DFT results

According to vdW-DF2, Sc4Te3 in R-3m has a density of states within about 0.2 eV of the Fermi level of 1.011 states/eV per atom.